DFT results

Formula & Space group & System & Functional & Remark & Result \\
\hline
monoclinic TaNb$_2$TiO$_8$ & Pm, monoclinic & (010) biaxial strain, ε = +3.6% & DFT-PBE & doubtful & magnetization M 0.00 Bohr magnetons per atom \\
trigonal Sn$_4$CuAu$_3$ & P$\bar{3}$m1, trigonal & - & DFT-r2SCAN & - & lowest q = 0 optical phonon frequency ν$_{opt}$ (minus sign if imaginary) 40.00 cm⁻¹ \\
cubic SnPtCuAg & F$\bar{4}$3m, cubic & - & PET-OMat-S (machine-learned potential) & - & lowest q = 0 optical phonon frequency ν$_{opt}$ (minus sign if imaginary) 91.44 cm⁻¹ \\
β-cobalt monoaluminide & - & - & DFT-r2SCAN & - & density of electronic states g(E) within roughly 0.2 eV on either side of the Fermi level 0.362 states/eV per atom; average Fermi velocity 3.232 10⁵ m/s \\
rhombohedral Ir$_4$GeSi & R$\bar{3}$m, rhombohedral & - & PET-OMat-S (machine-learned potential) & - & lowest q = 0 optical phonon frequency ν$_{opt}$ (minus sign if imaginary) 73.93 cm⁻¹ \\
trigonal SnSi$_5$C$_6$ & P3m1, trigonal & (0001) biaxial strain, ε = -0.8% & DFT-PBE & - & calculated lowest direct bandgap 2.365 eV \\
rhombohedral Hg$_2$SeTe & R3m, rhombohedral & - & PBE+D3(BJ) & - & mean atomic volume 32.3 Å3/atom \\
Sn3Si2GeO12 & P2 & at 2.5 GPa & HSE06@PBE & - & calculated lowest direct bandgap 3.707 eV \\
rhombohedral InScO$_3$ & R32, rhombohedral & (0001) biaxial strain, ε = -1.5% & MACE-MPA-0 (machine-learned potential) & - & strain energy per atom 5.483 meV/atom; average in-plane stress (tensile positive) -4.656 GPa \\
orthorhombic SnHfO$_4$ & Cmmm, orthorhombic & +3% uniaxial strain parallel to [100] & DFT-PBE & without LO-TO splitting & highest Γ-point phonon frequency 717 cm⁻¹ \\
rhombohedral ZnHgSSe & R3m, rhombohedral & -1.2% uniaxial strain parallel to [0001] & DFT-PBEsol & - & mean atomic volume 23.7 Å3/atom \\
hexagonal Al$_3$Zr$_4$ & P6/mmm, hexagonal & - & EAM (force field) & doubtful: it relaxed to a cell whose proportions differ from the given one's by over 8% & mean atomic volume 20.5 Å3/atom \\